First-principles data

shorted MIM capacitor with a wurtzite Al0.67Sc0.33N(0001) dielectric and Mo(110) electrodes, 8 cation planes thick, ordered alloy with zigzag chains of the rarer cation, bcc Mo strained to fit the film, single domain, with 1/3 F added for each outermost cation at its top interface, polarized toward the top interface by HSE06 band edges on the r2SCAN+rVV10 line-up (remark: this method missed its lab check) => n-type SBH (polarization away from the interface) 1.35 eV, E_C − E_F at the interface that the polarisation points towards 1.71 eV, p-type Schottky barrier with polarisation pointing away from the interface 2.89 eV, hole Schottky barrier height with polarization pointing toward the interface 2.52 eV
InAlP2 (space group P-4m2), ruthenium at an interstitial site (Ru_{i}), Δμ_i = 0 for all elements, relative to the elemental phases by r2SCAN with HSE06 band edges (remark: a lower state may be missing; not checked against measurements) => midgap formation energy 2.71 eV, favoured charge state with the Fermi energy at the middle of the band gap 0.00 e
the gas-phase protolysis WO2Cl2 + CH3SH → WO2(CH3S)Cl + HCl by transition-state theory with Eckart tunneling on ωB97M-V//ωB97X-D3(BJ) (remark: this method missed its lab check on rates) => log10 of the per-collision reaction probability at 100 °C in the high-pressure limit -13.4, log10 of the per-collision reaction probability at 200 °C in the high-pressure limit -11.7, log10 of the per-collision reaction probability at 300 °C in the high-pressure limit -10.6, log10 of the per-collision reaction probability at 400 °C in the high-pressure limit -9.7
silicon (space group Fd-3m), Si-site Cr impurity at the Frank partial bounding an extrinsic stacking fault, Burgers vector 1/3⟨111⟩, line along ⟨110⟩, fault plane (111), core structure: 5/7 ring, with every atom fourfold, one defect per 15.4 Å of line by r2SCAN (remark: this method missed its lab check) => defect–dislocation binding energy for q = 0, positive for attraction 1.45 eV, defect–dislocation binding energy for q = -1, positive for attraction 1.76 eV
aqueous-phase ligand exchange between [Mo(OH)4(H2O)2] and H3PO4 yielding [MoO(HPO4)(H2O)4] + H2O, ligand, in any protonation state: phosphate by r2SCAN-D4/SMD//B3LYP-D4 with 12 explicit outer waters (remark: not checked against measurements, and ωB97M-V/SMD's mean absolute error on binding constants is 2.5 log units) => log_10 K (25 °C) -4.0
AlCl3 on Al-terminated Al3Ti(110) with 15.0 F atoms per nm² preadsorbed, lateral cell area: 1.4 nm² by RPBE//rev-vdW-DF2 (remark: the same calculation in rev-vdW-DF2 missed its lab check on clean surfaces; the surface itself rearranges; the layer rearranges into a lower form than its reference; an adsorbed state may be short-lived; may include a further rebuilding of the surface) => adsorbate binding energy (negative = attractive) -0.40 eV
GaN(10-10) slab with each top Ga terminated by a single NH2 and each top N by a single H, surface N atom (bonded to 2 H, and to O of the adsorbate; donating an H bond to N; 1.8 Å above the adsorbate-free surface's top heavy atom) beside reacted O3 (split into H2NO (with NH2 from the slab, with no bond to the surface) and O2 (on Ga)), 1.01 nm⁻² coverage by r2SCAN ΔSCF on r2SCAN+rVV10 geometries (remark: its lab check passed, but had no case like this; other products may be lower; less sure, as electrons probably drifted into a level that the hole pulls down) => E_B(N 1s) (adsorbate-free surface E_vac = 0, calibrated to one experimental line) 404.81 eV, E_B(N 1s) − E_B(substrate N 1s) 3.74 eV, final-state (screening) contribution to the N 1s binding energy shift from the substrate line 1.43 eV
indium gallium zinc oxide (space group R3m), lead substituting for gallium (PbGa), modeled as ordered, charge state q = +1 by PBEsol (partly with r2SCAN force constants) + T-matrix (remark: not checked against measurements; the defect's scattering is probably a little low; a charged defect's resonance can depend on the cell's size; the real, disordered material conducts heat much less well) => lowest resonant phonon-scattering frequency, sharp or broad, from the scattering phase shifts 2.3 THz
ferroelectric o-phase (Pca21) Hf0.5Zr0.5O2 (111) layer between two grounded Ru (0001) contacts, 6 cation planes thick, ordered alloy, hcp Ru strained to fit the film, abrupt single-domain model, polarization counted from cubic fluorite, with Mg in place of all the outermost cations and 1 O removed for each outermost cation at its top interface, polarized away from the top interface, planes counted from the interface that the polarization points away from by r2SCAN+rVV10 (remark: not checked against measurements) => out-of-plane polar offset Δz(cation–anion) at cation plane 2 0.12 Å, out-of-plane polar offset Δz(cation–anion) at cation plane 3 0.14 Å, out-of-plane polar offset Δz(cation–anion) at cation plane 4 0.14 Å, out-of-plane polar offset Δz(cation–anion) at cation plane 5 0.14 Å, out-of-plane polar offset Δz(cation–anion) at cation plane 6 0.18 Å
freestanding ZrO2 membrane with (100) faces and 6 cation layers, derived from the centrosymmetric Pbcn polymorph, hkl in the 5.0 × 5.6 × 5.2 Å cell setting, O → 2 F substitution at a coverage of 1 per 29 Å² on each surface by HSE06 on r2SCAN+rVV10 geometries (remark: not checked against measurements; the Pbcn crystal isn't quite a minimum; the k-mesh can miss a band edge) => energy from the valence band maximum to the vacuum level (average of both surfaces) 9.58 eV, average electron affinity (EA) of the top and bottom surfaces 3.88 eV, calculated energy band gap (counting any surface states) 5.71 eV
zinc-blende SiGe (space group F-43m), phosphorus–phosphorus defect pair (PSi–PGe), an ordered alloy, charge 0, C3v symmetry, local vibrational mode: the only one, 2-fold degenerate by PBEsol at r2SCAN's lattice => vibrational wavenumber in the harmonic approximation using a cell with 64 sites and a single k point 439 cm-1
unpassivated (110) face of rutile-structured GeO2, ordered monolayer of the carboxylic acid C9H18O2 (R-COOH → RCOO* + H*, R = octyl, H* on a surface anion) by BEEF-vdW on rev-vdW-DF2 geometries (remark: this kind of calculation missed its lab check; sensitive to the slab's thickness; at one density or more, protons moved, so the layer isn't quite the equation's product) => optimal packing density among 2.8, 3.74 and 4.2 (lowest energy per molecule) 3.74 molecules/nm²